Calculated properties

According to DD-PBE0, F_O in a-InGaZnO4 (oxygen position formerly bound to zinc (1.96 Å) and indium (2.03, 2.08 Å), electron chemical potential at the CBM, atomic references ½F2 and ½O2) (remark: a learned potential made the glass; not checked against measurements; one site in one model; the ion has left its site, so it's more like an interstitial near a neutral vacancy; includes a lasting rearrangement of the glass) has a formation energy (charge -1) of -1.07 eV.

According to LDA, Hf0.5Zr0.5O2:Ho (Pca2₁, 6.25% cation-site substitution, 1.56% of O sites vacant for charge balance) (zero external stress, one Hf15Zr15Ho2O63 SQS supercell, one domain, index 1 for the long axis and 3 for the polar axis, pointing along P relative to fluorite) (remark: not checked against measurements) has a piezoelectric constant e33 of -1.52 C/m², a piezoelectric constant e31 of -0.90 C/m², a piezoelectric constant e32 of -1.46 C/m², a piezoelectric constant e15 of -0.10 C/m² and a piezoelectric constant e24 of 0.72 C/m².

At the r²SCAN with spin–orbit coupling + Boltzmann transport with a constant relaxation time level, Ta2OsB2 (P4/mnc) (r2SCAN structure) (remark: the same calculation in r2SCAN missed its lab check on Hall coefficients for a constant mean free path; the mean Hall coefficient's sign depends on the scattering that is assumed) shows an ordinary weak-field Hall coefficient at 295 K (negative if electron-like) (field along a) of 3.17 ×10⁻¹⁰ m³/C, an ordinary weak-field Hall coefficient at 295 K (negative if electron-like) (field along c) of -14.6 ×10⁻¹⁰ m³/C and an ordinary weak-field Hall coefficient at 295 K (negative if electron-like) (averaged over directions) of -2.74 ×10⁻¹⁰ m³/C.

At the transition-state theory on CCSD(T)//PBE0-D3(BJ) level, the gas-phase reaction ZnHPh → Zn + C6H6 (remark: not checked against measurements; a large T1 diagnostic) shows a log10 of the high-pressure rate constant in s⁻¹ (200 °C) of -22.4, a log10 of the high-pressure rate constant in s⁻¹ (300 °C) of -16.0 and a log10 of the high-pressure rate constant in s⁻¹ (400 °C) of -11.5.

At the r²SCAN + Boltzmann transport level, PdIn (Pm-3m) (remark: this method missed its lab check) shows an electron mean free path at 295 K, as ρλ over the phonon-limited resistivity of 8.86 nm and a current-weighted electron mean free path at 295 K of 9.93 nm.

According to HSE06-D3(BJ)//r²SCAN+rVV10, the reaction Mg* + 2 F* + 2 CH4(g) → Mg vacancy + Mg(CH3)2(g) + 2 HF(g) at a top Mg atom (originally bonded to 5 F) on MgF2 (110) (A = 1.58 nm² per surface cell) (remark: r2SCAN+rVV10 missed its lab check on which materials etch) has an overall reaction energy per atom removed of 9.97 eV.

According to LDA, o-Hf0.5Zr0.5O2 (Pca2₁, polar) (single-domain (101) epitaxial film at -3% in-plane biaxial strain, single Hf16Zr16O64 SQS, 1 ∥ long axis, 3 ∥ polarization defined relative to the fluorite phase) (remark: not checked against measurements) has an elastic constant C44 of 99 GPa, an elastic constant C55 of 109 GPa and an elastic constant C66 of 154 GPa.

According to rev-vdW-DF2, C in place of one Si atom 5.4 Å below the Si-terminated C49-TiSi2(021) surface (axes a < c < b) (remark: the real surface would probably be partly covered by its own adatoms) has a height of C above the clean surface's top atoms of -5.32 Å, a displacement of C from the lattice site of 0.42 Å, a distance from C to the nearest Si of 2.00 Å, a Bader charge of C of -1.92 e and a largest displacement of a host atom of 0.22 Å.

At the HSE06 level, V_O in cassiterite (tin dioxide) (charge +1, spin 1/2, about C2v symmetry, nucleus: Sn with 6 O at 2.05 to 2.09 Å, 3.7 Å from the atom with the most spin, mean of 4 alike) (remark: the isotropic part lacks core polarization) shows a principal ¹¹⁹Sn hyperfine value (smallest in size) of -235 MHz, a principal ¹¹⁹Sn hyperfine value (middle in size) of -235 MHz and a principal ¹¹⁹Sn hyperfine value (largest in size) of -245 MHz.

According to HSE06, V_Ge in tetragonal germania (ground-state structure at each charge state q) (remark: the same atoms are lower as another defect; a doubtful state; the supercell may bias an open shell's anisotropy; not checked against measurements) has a change in formation energy at a hydrostatic volume change of -1.5% (charge 0) of 229 meV, a change in formation energy at a hydrostatic volume change of +1.5% (charge 0) of -254 meV, a change in formation energy at -2% biaxial strain in the (001) plane (charge 0) of 545 meV, a change in formation energy at +2% biaxial strain in the (001) plane (charge 0) of -683 meV, a change in formation energy at -1% strain under uniaxial stress along [100] (charge 0) of 78 meV and a change in formation energy at +1% strain under uniaxial stress along [100] (charge 0) of -94 meV.

According to detailed balance with unit sticking on optB88-vdW//rev-vdW-DF2, Al(CH3CH(CH2)CH3)2I adsorbed on Al-terminated θ-CuAl2(001) (remark: the same calculation in rev-vdW-DF2 missed its lab check on binding energies) has a log10 of the desorption rate constant in s⁻¹ (200 °C) of -0.6, a log10 of the desorption rate constant in s⁻¹ (300 °C) of 2.7 and a log10 of the desorption rate constant in s⁻¹ (400 °C) of 4.9.

According to PBE0-D3(BJ)//ωB97X-D3(BJ), the gas-phase dissociative electron attachment e⁻ + Zn(acac) → Zn + acac⁻ (acac: acetylacetonato) (remark: not checked against measurements) has a thermochemical threshold energy at 0 K of -0.98 eV.

According to HSE06, wurtzite AlN with 25% La on the cation sublattice (fully relaxed Al36La12N48 supercell, one special quasi-random structure) (remark: the same calculation in r2SCAN+rVV10 missed its lab check) has an optical permittivity perpendicular to c of 5.26 and an optical permittivity along c of 5.31.

At the ωB97M-V/SMD//B3LYP-D4 with 12 explicit outer waters and a learned potential's vibrations level, the aqueous conversion of [Au(C2O4)(H2O)2]⁺ (square planar, singlet, ligand bound by 2 carboxyl O) to [Au(C2HO4)(OH)(H2O)2]⁺ (square planar, singlet, ligand bound by 1 carboxyl O, protonated at carboxyl O) (balanced by liquid water; ligand, in any protonation state: oxalate) (remark: not checked against measurements; unsure by about 10 kJ/mol) shows a standard Gibbs energy change at 25 °C of 12.0 kJ/mol.

At the r²SCAN + a Boltzmann size-effect model level, hcp Mg (P63/mmc) ((0001) top surface, current in that plane and perpendicular to [11-20], single crystal with fully diffuse surfaces) shows a thin-film resistivity at 295 K (5 nm thick) of 9.90 μΩ cm, a thin-film resistivity at 295 K (10 nm thick) of 7.59 μΩ cm and a thin-film resistivity at 295 K (20 nm thick) of 6.14 μΩ cm.

At the ωB97M-V without VV10//ωB97X-D3(BJ) level, gaseous RhCl2(OH) (name: dichloro(hydroxo)rhodium) (remark: a ground state's spin is unsure) shows a dipole moment of 1.77 D.

At the LDA on r²SCAN+rVV10 geometries level, a free-standing (112) film of 8 cation layers cut from tetragonal (P42/nmc) Hf0.5Zr0.5O2 (indexed on a 3.6 × 3.6 × 5.2 Å cell, Hf and Zr in alternate planes, with 3 HF taken up on each face per 37 Å² cell) (remark: not checked against measurements; it may have no barrier to the lower form; only metastable) shows a surface energy (mean of both faces, relative to the crystal and free HF at 0 K) of -1.10 J/m² and an energy relative to the bulk monoclinic (P21/c) phase and free HF at 0 K of -230.7 meV per cation.

At the DD-r²SCAN level, Mo_Hf in monoclinic hafnia (total magnetic moment 2 μB for q = 0 and 3 μB for q = -1) shows a transition level above valence band (0/-1) of 4.27 eV and a transition level below conduction band (0/-1) of 2.31 eV.

According to optB88-vdW//rev-vdW-DF2, the reaction Al(Cp)* → Al* + (Cp)* on Al-terminated γ-TiAl(110) (remark: the same calculation in rev-vdW-DF2 missed its lab check) has an activation barrier from the adsorbed reactant of 0.98 eV and an energy of the transition state relative to the gas-phase reactant of -0.98 eV.

At the HISS level, O vacancy near the amorphous HfO2/amorphous InGaZn4O7 interface (2.9 Å into the amorphous InGaZn4O7 from interface 2, total charge 0, reaction: the O vacancy + H2 → 2 H on its cations) (remark: one path at one site in one model; the reactants have a lower arrangement; not checked against measurements) shows an energy of the initial state relative to the neutral site alone and H2 in the gas of 0.59 eV.

According to ωB97M-V//ωB97X-D3(BJ), gaseous GeOCl (name: chlorooxogermanium) has a change in the anion's energy on relaxing from the neutral's geometry of -0.43 eV.

According to optB88-vdW//r²SCAN+rVV10, MoO2Cl2 adsorbed on a full inhibitor layer of phenol (bound by phenol + OH* → C6H5O* + H2O; 3.6 per nm²) on a-Al2O3 (7.2 OH/nm²) (slab cell with a surface area of 1.11 nm²) (remark: not checked against measurements; one patch of a glass that a learned potential made; the slab has a lower form) has a molecular adsorption energy (negative if bound) of -0.69 eV.

At the r²SCAN + defect scattering theory level, Ag_Al in cubic nickel monoaluminide (No. 221) (remark: not checked against measurements) shows a residual resistivity in the dilute limit of 2.34 μΩ cm per at.%.

At the B2GP-PLYP-D3(BJ)//ωB97X-D3(BJ) level, the gas-phase dissociative electron attachment e⁻ + TiCp(OMe)3 → Ti(OMe)3⁻ + Cp (remark: not checked against measurements) shows a thermochemical threshold energy at 0 K of 3.23 eV.

According to rev-vdW-DF2, Mo(NH)Br4 on β-Mo2N(001) with both Mo and N atoms in the terminating layer has a net Bader charge on the adsorbate of -1.31 e, a work function change on adsorption (one adsorbate per 1.08 nm²) of 1.17 eV and a highest harmonic wavenumber of the adsorbate of 3357 cm-1.

According to HSE06, Si_2O≡Si dangling bond near the interface in Si(001)/SiO2/HfO2 (0.5 Å into the Si from interface 4, the lower (001) face of Si against SiO2, total charge +1, reaction: Si-H + H on an anion → bare Si + H2) (remark: one path at one site in one model; this method missed its lab check) has a reverse barrier of 0.58 eV.

According to scalar-relativistic r²SCAN, an isolated pair of neutral Ga and Cd atoms (lowest electronic state found) has a highest occupied orbital energy (2.2 Å apart) of -3.82 eV, a highest occupied orbital energy (2.4 Å apart) of -3.65 eV and a highest occupied orbital energy (2.6 Å apart) of -3.51 eV.

At the rev-vdW-DF2 on r²SCAN+rVV10 geometries level, the reaction Mg-O + H2O → Mg-OH + H-O of one molecule with one Mg-O bond in MgAl2O4 with an amorphous structure (for one 2.27 Å bond chosen for a low-energy transition state, attacked Mg bonded to 5 O, leaving O bonded to 2 Al and 2 Mg at 86°, 89° and 127° to that bond) (remark: the same calculation in r2SCAN+rVV10 missed its lab check on reaction energies; a learned potential made the glass; other bonds change too; the search is unsure in glasses with a metal) shows a reaction energy (from the free gas and the empty glass, negative if favourable) of -0.50 eV.

At the rev-vdW-DF2 level, dissociation of adsorbed Si2H6 into 2 adsorbed SiH3 on W(110) (remark: this method missed its lab check; an adsorbate has partly split; it probably has a faster way to split) shows an activation barrier from the adsorbed reactant of 0.62 eV.

According to RPBE, ScNi (Pm-3m) has a lattice constant a of 3.2033 Å. In experiments on ScNi (Pm-3m), a = 3.171 Å (CsCl type).

At the PBE0-D3(BJ)/SMD//B3LYP-D4 level, the aqueous cleavage of the Si-N bond of SiF3-NHSiH3 (a cluster model of silicon nitride) by F⁻ (1 further explicit water, etchant at 1 mol/L, associative path) (remark: this method missed its lab check; with so few waters the separated reactants lie too high, so the etchant seems too reactive) shows a Gibbs energy of the product complex relative to the separated reactants (25 °C) of -84.6 kJ/mol.

According to vdW-DF2, HCl adsorbate on the clean (111) surface of aluminum (0.91 intact molecules per nm²) (remark: the same calculation in r2SCAN+rVV10 missed its lab check; at best metastable, as a reacted form is lower in r2SCAN+rVV10) has an adsorption energy (negative if bound) of -0.18 eV.